Crystal & Space group & System & Functional & Remark & Result \\
\hline
SrB$_6$ & Pm$\bar{3}$m & Ca-for-Sr substitution, substitution level 1/8 & DFT-r2SCAN & - & lattice constant a 4.184 Å; mean distance from the doped site to its 24 nearest neighbours 3.072 Å; change in volume per atom -0.459 % \\
Pt$_4$Cu$_5$ (001) & I4/mmm & 3.8 Å thick & GAM & - & work function 5.0 eV \\
Sr$_2$ZnO$_3$ (001) & C2/c & 17.7 Å thick & DFT-PBEsol & - & surface energy 1.0 J/m² \\
AgF (10$\bar{1}$0) & P6$_3$/mmc & 7.9 Å thick & DFT-HSE06 & - & ionization potential 6.2 eV \\
In$_2$Al$_3$P$_2$As$_3$ & Imm2 & - & SevenNet-0 (machine-learned potential) & - & elastic Debye temperature 292.2 K \\
Hf2AlSi2 & Immm & (100) surface, 7.7 Å film & DFT-r2SCAN & - & density of states within about 0.2 eV of the Fermi level 0.516 states/eV per atom \\
Si2GeSb3Te9 & Cm & - & r²SCAN+rVV10 & doubtful: it includes the strain energy of another functional's geometry & energy of mixing from GeSbTe3 and SiSbTe3 in the R3m structure -5.71 meV/atom \\
HfGe$_2$BiO$_8$ & - & (100)-oriented slab, approximately 10 Å thick, with S on the outermost O sites & DFT-HSE06 & - & work function 6.5 eV \\
Ti2As & I4/mmm & (001) surface, 14.1 Å film & BEEF-vdW & - & density of states within about 0.2 eV of the Fermi level 1.053 states/eV per atom \\
Ti2PdSiGe & Pmc21 & - & r²SCAN+SOC & - & formation energy -0.7 eV per atom \\
LaAuGaAl$_2$ (100) & Imm2 & 6.5 Å thick & DFT-HSE06 & doubtful & density of states within about 0.2 eV of the Fermi level 0.365 states/eV per atom \\
Ba2Mg4GaSn3 & P-4m2 & neutral Mg vacancy (site 3 of 3), 30-atom cell & DFT-r2SCAN & - & density of states within about 0.4 eV of the Fermi level 0.405 states/eV per atom \\
BaRh$_2$B$_2$ & I4/mmm & neutral H interstitial, relative to the pure elements, supercell of 25 atoms & MS-PBEl & doubtful: it includes the strain energy of another functional's geometry & formation energy -0.5 eV \\
GeO & - & two-dimensional (2D) nanosheet & DFT (LDA) & - & electron affinity 3.2 eV \\
PtPd2Au & C2/m & (11-20) surface, 8.3 Å film & DFT-HSE06 & - & calculated band gap 0.0 eV \\
MgScPt & P31m & Cd-for-Mg substitution, substitution level 1/9 & SevenNet-l3i5 (machine-learned potential) & doubtful: it relaxed to a cell whose proportions differ from the given one's by over 8% & substitution energy 0.3 eV \\